DFT results

crystal  system  method  remark  result
polar o-phase (Pca21) HfO$_2$ (010) film with 6 layers of metal ions and vacuum on both sides  polar axis c, 2×1 cell, bare, 1 Si for Hf per 53 Å² cell, dopants in the middle layers  PBEsol on r²SCAN+rVV10 geometries  not checked against measurements; its sign can depend on which middle layer the dopants took  doping-induced change in the vacuum-level step (face with the higher undoped vacuum level minus face with the lower) 0.05 eV
the reaction Al(CH3)ClF* → AlClF* + CH3* on Al-terminated D023-ZrAl3(110)  -  harmonic transition-state theory on RPBE//rev-vdW-DF2  -  log₁₀ of the forward rate constant k$_f$ (s⁻¹) at 200 °C 8.4; log₁₀ of the forward rate constant k$_f$ (s⁻¹) at 300 °C 9.1; log₁₀ of the forward rate constant k$_f$ (s⁻¹) at 400 °C 9.6; common logarithm of the rate constant of the back reaction in s⁻¹ per site, at 300 °C and unit coverages 11.1; common logarithm of the reaction probability per molecule striking the surface from the gas at 300 °C 0.0